Calculated properties

Ba₂O₆SrU in #225 by optB86b-vdW (remark: doubtful) => directional harmonic mean hole mass ⟨1/mh*⟩⁻¹ 1.498 m0